Computed values

C14 MoBe2 (P6_3/mmc) (after r2SCAN structural relaxation) was studied in LAK + Boltzmann transport with a constant relaxation time (remark: the same calculation in r2SCAN missed its lab check on Hall coefficients for a constant mean free path; the mean Hall coefficient's sign depends on the scattering that is assumed), where its ordinary R_H (B ∥ a, B → 0, 295 K) equals -4.82 ×10⁻¹⁰ m³/C, its 295 K low-field ordinary Hall coefficient (B along c, electrons negative, holes positive) equals 2.52 ×10⁻¹⁰ m³/C and its direction-averaged initial slope dρ_H/dB of the ordinary Hall resistivity at 295 K (negative if electron-like) equals -2.37 ×10⁻¹⁰ m³/C.

Within transition-state theory on r2SCAN+rVV10, bis(ethylcyclopentadienyl)ruthenium adsorbed on a full inhibitor layer of thiophene (bound by thiophene → C4H4S*; 2.5 per nm²), less one molecule per cell, on Ru (0001), bare (1.57 nm² periodic slab model) (remark: not checked against measurements; with estimated vibrations) is found to have an Arrhenius activation energy E_a,des for desorption of the intact molecule, T = 250 °C of 1.10 eV, a log10 of the pre-exponential factor for molecular desorption in s⁻¹ at 250 °C of 18.2, a log10(k_des/s⁻¹) for molecular desorption at 150 °C of 5.1, a log10(k_des/s⁻¹) for molecular desorption at 250 °C of 7.6 and a log10(k_des/s⁻¹) for molecular desorption at 350 °C of 9.3.

An O atom (neighbours Ga at 1.84 Å (which has 4 O), Zn at 1.94 Å (4 O), In at 2.14 Å (6 O); 3.08 Å from the defect) at an O vacancy (charge +2; the missing O was bonded to 1 Ga and 2 Zn; nearest metals Ga at 2.0 Å, Zn at 2.1 Å, Zn at 2.7 Å, Ga at 3.1 Å and Ga at 3.1 Å) in amorphous InGaZnO4 (cooled at 3 K/ps) was studied in r2SCAN with a full core hole (remark: such values missed their lab check; a learned potential made the glass; the structure isn't a minimum in HSE06; includes a lasting rearrangement of the glass), where its O K-edge XAS onset shift vs. the same atom in the defect-free structure equals -0.38 eV and its E_centroid(with defect) − E_centroid(without defect) for the same atom's O K-edge absorption equals -0.09 eV.

A vacancy of N next to interstitial H in BN (F-43m) (charge 0, atom: B with 1 H at 1.11 Å and 3 N at 1.54 Å, 1.1 Å from the defect) was studied in r2SCAN ΔSCF (remark: such values missed their lab check, which had only other elements), where its B 1s binding energy shift with respect to the pristine bulk equals -2.53 eV, its B 1s initial-state CLS vs. defect-free bulk equals -2.34 eV and its ΔE_B(B 1s) due to final-state effects (vs. the pristine host) equals -0.19 eV.

Within harmonic transition-state theory on rev-vdW-DF2, the reaction Ti(N(CH3)2)3(Cp)* → Ti(N(CH3)2)2(Cp)* + N(CH3)2* on N/Ti-terminated TiN(100) (remark: this method missed its lab check on barriers) is found to have a log10 of the forward rate constant in s⁻¹ at 200 °C of -0.7, a log10 of the forward rate constant in s⁻¹ at 300 °C of 1.1, a log10 of the forward rate constant in s⁻¹ at 400 °C of 2.4, a common logarithm of the rate constant of the back reaction in s⁻¹ per site, at 300 °C and unit coverages of -11.1 and a log10 of the reactive sticking probability at 300 °C of -10.9.

the gas-phase reaction Pt(MeCp)Me3 + H2O → PtMe3(OH) + MeCpH was studied in transition-state theory on CCSD(T)//PBE0-D3(BJ) (remark: not checked against measurements; the saddle lies below the separated products; a structure keeps a stray imaginary mode; the barrier from the reactants' complex may be much higher), where its log10 of the reaction frequency per molecule (s⁻¹) in 100 Pa of co-reactant at 200 °C equals -9.7, its log10 of the reaction frequency per molecule (s⁻¹) in 100 Pa of co-reactant at 300 °C equals -7.7 and its log10 of the reaction frequency per molecule (s⁻¹) in 100 Pa of co-reactant at 400 °C equals -6.2.

Within a collision-limit estimate on ωB97M(2)//PBE0-D3(BJ), the gas-phase reaction BH2 → BH + H (remark: not checked against measurements) is found to have an upper-bound log10 k(p→∞) at 200 °C, with k in s⁻¹ of -23.1, an upper-bound log10 k(p→∞) at 300 °C, with k in s⁻¹ of -16.3 and an upper-bound log10 k(p→∞) at 400 °C, with k in s⁻¹ of -11.6.

Within HSE06 on r2SCAN+rVV10 geometries, perovskite SrTiO3 with 1 La for Sr and 1 Al for Ti in 8 formula units (one quasi-random cell, stress-free, space group P1) (remark: not checked against measurements) is found to have a computed bandgap energy of 3.44 eV.

ZrB2 (amorphous) (spin-degenerate calculation) was studied in r²SCAN (remark: not checked against measurements; a learned potential made the glass), where its mass density, ρ equals 5.58 g/cm³ and its density of states at the Fermi level equals 0.25 states/(eV atom).

Within scalar-relativistic ωB97M-V, an isolated pair of neutral Ne and W atoms (lowest electronic state found, relative to the separate atoms) (remark: not checked against measurements; lacks spin-orbit coupling, which matters here) is found to have an interaction energy at a separation of 0.8 Å of 195.6 eV, an interaction energy at a separation of 0.9 Å of 121.1 eV, an interaction energy at a separation of 1 Å of 77.36 eV, an interaction energy at a separation of 1.1 Å of 50.25 eV, an interaction energy at a separation of 1.2 Å of 33.08 eV and an interaction energy at a separation of 1.3 Å of 21.52 eV.

An O atom (bonded to Mo, and to Ir of the surface) of intact adsorbed MoO2Cl2 on bare (111)-oriented iridium surface (surface concentration Γ = 0.98 nm⁻²) was studied in RPBE ΔSCF on r2SCAN+rVV10 geometries (remark: not checked against measurements; partly dissociated, with a bond stretched by over 18%; at best metastable, as a reacted form is lower), where its O 1s core-electron binding energy shift (ΔCEBE) relative to O bound to Mo in an isolated MoO2Cl2 molecule once the adsorbate-free substrate's work function is added equals -3.18 eV.

Within DD-r2SCAN, an interstitial fluorine atom in c-indium oxide (most stable configuration of each charge state) (remark: not checked against measurements) is found to have a (0/-) level relative to the valence band maximum of 1.51 eV, a shift per unit pressure of the (0/-1) defect level measured from the valence band edge, E_T − E_V of -10 meV/GPa and a d[E_C − ε(0/-1)]/dP of 45 meV/GPa.